DFT results

With DFT-r2SCAN, we obtain for Ni3CoSi8 (Pm-3m) a shear modulus μ of 86 GPa and a Young's modulus of 222 GPa. With DFT-r2SCAN, we obtain for V2SiO5 (I4_1/amd) a shear modulus μ of 72 GPa and a Young's modulus of 194 GPa. With DFT-r2SCAN, we obtain for NiK4O4 (P4_2/nmc) a shear modulus μ of 18 GPa and a Young's modulus of 46 GPa. Calculations on Zr2CO (R-3m) with DFT-r2SCAN yield a shear modulus μ of 121 GPa and a Young's modulus of 304 GPa. Calculations on ZrGe2O6 (P-31m) with r2SCAN+rVV10 yield a shear modulus μ of 127 GPa and a Young's modulus of 324 GPa. With DFT-r2SCAN, we obtain for BaNi4Sn12 (Im-3) a shear modulus μ of 26 GPa and a Young's modulus of 69 GPa. Calculations on Ga2TlSc5 (I4/mcm) with r2SCAN+rVV10 yield a shear modulus μ of 52 GPa and a Young's modulus of 128 GPa. Calculations on CdY2Te (Cmcm) with DFT-r2SCAN yield a shear modulus μ of 32 GPa and a Young's modulus of 81 GPa. With DFT-r2SCAN, we obtain for AlZn3Cu6 (P2_1/m) a shear modulus μ of 43 GPa and a Young's modulus of 116 GPa. Calculations on Al3Rh4Li (I4/mmm) with DFT-r2SCAN yield a shear modulus μ of 109 GPa and a Young's modulus of 274 GPa. With DFT-r2SCAN, we obtain for trirutile Ta2CrO6 (P4_2/mnm) a shear modulus μ of 112 GPa and a Young's modulus of 287 GPa. With DFT-r2SCAN, we obtain for thallium(I) metaphosphate (TlPO3) (P-42_1c) a shear modulus μ of 7 GPa and a Young's modulus of 20 GPa. With r2SCAN+rVV10, we obtain for Co8Fe (I4/mmm) a shear modulus μ of 112 GPa and a Young's modulus of 285 GPa. Calculations on AlCo4Fe (P4/nmm) with DFT-r2SCAN yield a shear modulus μ of 104 GPa and a Young's modulus of 263 GPa. With DFT-r2SCAN, we obtain for Ga3Pd4La2 (Cmce) a shear modulus μ of 28 GPa and a Young's modulus of 76 GPa. With DFT-r2SCAN, we obtain for Pd5Se4 (P2_1/c) a shear modulus μ of 30 GPa and a Young's modulus of 82 GPa. With DFT-r2SCAN, we obtain for ZnPr2 (I4/mmm) a shear modulus μ of 26 GPa and a Young's modulus of 66 GPa. Calculations on Ca2Ba3Si2N6 (C2/c) with DFT-r2SCAN yield a shear modulus μ of 36 GPa and a Young's modulus of 93 GPa. Calculations on La3Ga3Al2SnO14 (P321) with DFT-r2SCAN yield a shear modulus μ of 50 GPa and a Young's modulus of 135 GPa. With DFT-r2SCAN, we obtain for PbLiF3 (R3c) a shear modulus μ of 26 GPa and a Young's modulus of 65 GPa. Calculations on VAu7 (Fm-3m) with r2SCAN+rVV10 yield a shear modulus μ of 27 GPa and a Young's modulus of 77 GPa. With DFT-r2SCAN, we obtain for Al3Ag6Mg (P2_1/m) a shear modulus μ of 36 GPa and a Young's modulus of 96 GPa. Calculations on Sc5AsSe4 (Immm) with DFT-PBEsol yield a shear modulus μ of 48 GPa and a Young's modulus of 123 GPa. Calculations on Ti3O4 (I4/mmm) with DFT-r2SCAN yield a shear modulus μ of 119 GPa and a Young's modulus of 306 GPa. With DFT-r2SCAN, we obtain for ZnNdGe (P6_3/mmc) a shear modulus μ of 57 GPa and a Young's modulus of 139 GPa. With DFT-r2SCAN, we obtain for Zr6CN5 (C2/m) a shear modulus μ of 163 GPa and a Young's modulus of 403 GPa. Calculations on Hg4AgSe5 (R3m) with DFT-r2SCAN yield a shear modulus μ of 11 GPa and a Young's modulus of 31 GPa. With DFT-r2SCAN, we obtain for CdAg2SiSeS3 (Pmn2_1) a shear modulus μ of 16 GPa and a Young's modulus of 44 GPa. With r2SCAN+rVV10, we obtain for ordered GaSe0.5S2.5 (P1) a shear modulus μ of 14 GPa and a Young's modulus of 33 GPa. Calculations on SrTi2O5 (C2) with DFT-r2SCAN yield a shear modulus μ of 65 GPa and a Young's modulus of 169 GPa. With DFT-r2SCAN, we obtain for Ba5Ti2W2O15 (P-3m1) a shear modulus μ of 74 GPa and a Young's modulus of 188 GPa. Calculations on titanium(IV) carbonate (Ti(CO3)2) (P2_1/c) with r2SCAN+rVV10 yield a shear modulus μ of 31 GPa and a Young's modulus of 75 GPa.